DFT results

r²SCAN run on Ca2Zr2PbGeO10 (P1) (remark: doubtful: the cell and its end members may not have kept one structure) finished: E_mix (ref. CaZrGeO5 and CaZrPbO5, both P-1) = 19.83 meV atom⁻¹